Calculated properties

[DFT-PBEsol] Ru segregated at the Σ7 (321)[-111] symmetric tilt grain boundary in fcc Cu, one solute atom per 0.96 nm² (remark: only its sign in r2SCAN was checked against measurements): free-surface minus interface segregation energy per solute atom (Rice-Wang, negative = embrittling), with the solute at its as-cleaved surface site = 0.55 eV
[RPBE] interstitial F at the coincidence interface of RuAl(110) with Ti(0001), one solute atom per 1.26 nm², matched at 10:18 surface cells, rotated by 5.3°, Ti strained by -2.2% and -4.2% (remark: the same calculation in r2SCAN missed its lab check; an idealized interface, with no sites tried inside the Ti; a lower, rearranged form isn't counted; the conductor would break within itself first): solute-induced change in the work of separation per solute atom in the Rice-Wang model, solute on the Ti side after fracture (negative = embrittling) = -2.57 eV
[DFT-PBEsol] interstitial N at the coincidence interface of tetragonal MoSi2(110) with TiN(001), one solute atom per 1.06 nm², matched at 6:12 surface cells, rotated by 1.7°, TiN strained by 2.7% and -3.8% (remark: the same calculation in r2SCAN missed its lab check; an idealized interface, with no sites tried inside the TiN): effect of solute on work of separation, per solute atom, Rice-Wang (positive = cohesion-enhancing, negative = embrittling), MoSi2-side fracture surface carrying the solute = -0.67 eV
[DFT (r2SCAN)] Co at a Ru site of the [-111] Σ7 (321) symmetric tilt grain boundary in RuAl with the CsCl structure, one solute atom per 1.00 nm² (remark: not checked against measurements; the host has moments that may be an artifact): Rice-Wang change in work of separation per solute atom, solute at its most stable site on either fracture surface (negative if embrittling) = -0.17 eV, Δ(2γ_int), solute at its most stable site on either fracture surface = -0.03 J/m^2, energy to transfer the solute from a substitutional site in bulk RuAl to its most stable site on either fracture surface = -0.63 eV
[DFT-PBEsol] W at the coherent interface of Rh(111) with Ru(0001), one solute atom per 0.75 nm², matched at 1:1 surface cells, rotated by 0°, Ru strained by -0.6% and -0.6% (remark: the same calculation in r2SCAN missed its lab check; an idealized interface, with no sites tried inside the Ru; the conductor would break within itself first): solute-induced change in the work of separation per solute atom in the Rice-Wang model, solute on the Ru side after fracture (negative = embrittling) = 2.69 eV
[DFT (r2SCAN)] Si on a Hf site at the (100) twin boundary of monoclinic HfO2, charge 0, one solute atom per 1.10 nm² (remark: not checked against measurements): Rice-Wang change in work of separation per solute atom, solute at its most stable site on either fracture surface (negative if embrittling) = -1.45 eV, Δ(2γ_int), solute at its most stable site on either fracture surface = -0.21 J/m^2, energy to transfer the solute from a substitutional site in bulk HfO2 to its most stable site on either fracture surface = -1.51 eV
[RPBE] platinum at the [1-10] tilt Σ11 (113) symmetric coincidence-site-lattice grain boundary in FCC Ir, one solute atom per 0.86 nm² (remark: only its sign in r2SCAN was checked against measurements): Rice-Wang change in work of separation per solute atom, solute at its most stable site on either fracture surface (negative if embrittling) = -0.59 eV
[DFT-PBEsol] Rh at the Cu(111)/β-Si3N4(0001) coincidence interface, one solute atom per 0.50 nm², matched at 9:1 surface cells, rotated by 0°, Si3N4 strained by -0.3% and -0.3% (remark: the same calculation in r2SCAN missed its lab check; an idealized interface, with no sites tried inside the Si3N4; the conductor would break within itself first; the fracture surfaces are metastable): solute-induced change in the work of separation per solute atom in the Rice-Wang model, solute on the Cu side after fracture (negative = embrittling) = 0.38 eV
[DFT-PBEsol] Ru_Co at the Si-terminated CoSi2(111)/N-terminated WC-type TaN(0001) coincidence interface, one solute atom per 0.86 nm², matched at 7:12 surface cells, rotated by 10.9°, TaN strained by -2.2% and -2.2% (remark: the same calculation in r2SCAN missed its lab check; an idealized interface, with no sites tried inside the TaN; a lower structure may exist; the clean interface may be only metastable; the conductor would break within itself first; the fracture surfaces are metastable): effect of solute on work of separation, per solute atom, Rice-Wang (positive = cohesion-enhancing, negative = embrittling), CoSi2-side fracture surface carrying the solute = 0.61 eV
[RPBE] O interstitial at the coincidence-lattice interface between C54 TiSi2(001) and N-terminated TiN(111), one solute atom per 1.38 nm², matched at 7:19 surface cells, rotated by 4.2°, TiN strained by -3.1% and -3.6%, with a the shortest axis and c the longest (remark: the same calculation in r2SCAN missed its lab check; an idealized interface, with no sites tried inside the TiN; may depend strongly on the coverage; the fracture surfaces are metastable; the host has moments that may be an artifact; the conductor would break within itself first): effect of solute on work of separation, per solute atom, Rice-Wang (positive = cohesion-enhancing, negative = embrittling), TiN-side fracture surface carrying the solute = 2.46 eV
[DFT-PBEsol] As substituting for Si at the coincidence interface of Si-terminated NiSi2(111) with Ti-terminated TiN(111), one solute atom per 0.88 nm², matched at 7:12 surface cells, rotated by 10.9°, TiN strained by -2.8% and -2.8% (remark: the same calculation in r2SCAN missed its lab check; an idealized interface, with no sites tried inside the TiN; the conductor would break within itself first): effect of solute on work of separation, per solute atom, Rice-Wang (positive = cohesion-enhancing, negative = embrittling), NiSi2-side fracture surface carrying the solute = -0.38 eV
[DFT (r2SCAN)] Mn substituting for Co at the coincidence interface of B20 CoSi(001) with Ti-terminated TiN(111), one solute atom per 1.15 nm², matched at 6:15 surface cells, rotated by 0°, TiN strained by 1.5% and -2.4% (remark: this method missed its lab check; an idealized interface, with no sites tried inside the TiN; r2SCAN probably overstates its magnetism; the host has moments that may be an artifact; the interface was relaxed in a higher electronic state; the conductor would break within itself first): effect of solute on work of separation, per solute atom, Rice-Wang (positive = cohesion-enhancing, negative = embrittling), TiN-side fracture surface carrying the solute = 1.93 eV, ΔW_sep/A, solute on the TiN fracture surface = 0.27 J/m^2
[DFT-PBEsol] Pd_Cu at the (211) twin boundary in θ-CuAl2, one solute atom per 0.74 nm² (remark: not checked against measurements): free-surface minus interface segregation energy per solute atom (Rice-Wang, negative = embrittling), with the solute at its as-cleaved surface site = 0.10 eV
[DFT (r2SCAN)] interfacial Pd at coincident Cu(001)/TiN(001), one solute atom per 0.83 nm², matched at 13:9 surface cells, rotated by 33.7°, TiN strained by 1.5% and 1.5% (remark: this method missed its lab check; an idealized interface, with no sites tried inside the TiN): effect of solute on work of separation, per solute atom, Rice-Wang (positive = cohesion-enhancing, negative = embrittling), TiN-side fracture surface carrying the solute = 2.21 eV, ΔW_sep/A, solute on the TiN fracture surface = 0.43 J/m^2
[DFT-PBEsol] P substituting for Si at the coincidence interface of Si-terminated CoSi2(111) with Si-terminated 3C-SiC(111), one solute atom per 1.10 nm², matched at 9:13 surface cells, rotated by 13.9°, SiC strained by 1.5% and 1.5% (remark: the same calculation in r2SCAN missed its lab check; an idealized interface, with no sites tried inside the SiC; includes a transfer of charge that parted faces wouldn't have): effect of solute on work of separation, per solute atom, Rice-Wang (positive = cohesion-enhancing, negative = embrittling), SiC-side fracture surface carrying the solute = 0.11 eV
[DFT-PBEsol] Ar at the Σ3 (112)[1-10] symmetric tilt grain boundary in bcc Mo, one solute atom per 0.73 nm² (remark: only its sign in r2SCAN was checked against measurements): Rice-Wang change in work of separation per solute atom, solute at its most stable site on either fracture surface (negative if embrittling) = -7.33 eV
[DFT (r2SCAN)] F impurity at the bcc-W Σ19(116)[1-10] STGB, one solute atom per 0.62 nm² (remark: only its sign was checked against measurements; the host has moments that may be an artifact): Rice-Wang change in work of separation per solute atom, solute at its most stable site on either fracture surface (negative if embrittling) = -3.33 eV, Δ(2γ_int), solute at its most stable site on either fracture surface = -0.86 J/m^2
[RPBE+D4] phosphorus at the coincidence interface joining Rh(111) to a graphene bilayer, one solute atom per 0.81 nm², matched at 13:16 surface cells, rotated by 13.9°, graphene strained by -1.6% and -1.6% (remark: the same calculation in r2SCAN missed its lab check; an idealized interface, with no sites tried inside the graphene; its dispersion energy is unsure; its electronic state is unsure): solute-induced change in the work of separation per solute atom in the Rice-Wang model, solute on the Rh side after fracture (negative = embrittling) = -0.14 eV
[DFT (r2SCAN)] interfacial Ir at coincident Cu(111)/Ru(0001), one solute atom per 0.72 nm², matched at 13:12 surface cells, rotated by 16.1°, Ru strained by -2.7% and -2.7% (remark: this method missed its lab check; an idealized interface, with no sites tried inside the Ru; the conductor would break within itself first): solute-induced change in the work of separation per solute atom in the Rice-Wang model, solute on the Cu side after fracture (negative = embrittling) = 0.32 eV, change in the Griffith work of interfacial separation due to the solute (solute on the Cu fracture surface) = 0.07 J/m^2
[DFT-PBEsol] O in an interstitial site of the (114) symmetric tilt grain boundary about [1-10] in C11b WSi2, one solute atom per 0.82 nm² (remark: not checked against measurements): free-surface minus interface segregation energy per solute atom (Rice-Wang, negative = embrittling), with the solute at its as-cleaved surface site = -2.22 eV
[RPBE] Cu substituting for Ni at the coincidence interface of NiAl(110) with N-terminated wurtzite AlN(000-1), one solute atom per 0.93 nm², matched at 8:11 surface cells, rotated by 12.4°, AlN strained by 3.7% and -2.7% (remark: the same calculation in r2SCAN missed its lab check; an idealized interface, with no sites tried inside the AlN; the conductor would break within itself first): effect of solute on work of separation, per solute atom, Rice-Wang (positive = cohesion-enhancing, negative = embrittling), NiAl-side fracture surface carrying the solute = -0.06 eV
[DFT-PBEsol] Sn at the coincidence interface of Ru(0001) with Ti(0001), one solute atom per 1.01 nm², matched at 16:13 surface cells, rotated by 13.9°, Ti strained by 2.2% and 2.2% (remark: the same calculation in r2SCAN missed its lab check; an idealized interface, with no sites tried inside the Ti; the conductor would break within itself first): solute-induced change in the work of separation per solute atom in the Rice-Wang model, solute on the Ti side after fracture (negative = embrittling) = -0.93 eV
[r²SCAN+rVV10] substitutional P_Ti at the coincidence-site interface of C54-structure TiSi2(001) with a graphene bilayer, one solute atom per 0.59 nm², matched at 1:4 surface cells, rotated by 0.1°, graphene strained by -2.8% and -3.4%, with a the shortest axis and c the longest (remark: the same calculation in r2SCAN missed its lab check; an idealized interface, with no sites tried inside the graphene; may depend strongly on the coverage; the fracture surfaces are metastable): effect of solute on work of separation, per solute atom, Rice-Wang (positive = cohesion-enhancing, negative = embrittling), TiSi2-side fracture surface carrying the solute = -0.64 eV, ΔW_sep/A, solute on the TiSi2 fracture surface = -0.17 J/m^2
[DFT-PBEsol] solute Hf at the Mo(110)/bcc-Ta(110) CSL heterointerface, one solute atom per 0.63 nm², matched at 9:8 surface cells, rotated by 19.5°, Ta strained by 1.1% and 1.1% (remark: the same calculation in r2SCAN missed its lab check; an idealized interface, with no sites tried inside the Ta; an atom of the conductor has entered the other material): solute-induced change in the work of separation per solute atom in the Rice-Wang model, solute on the Ta side after fracture (negative = embrittling) = 1.08 eV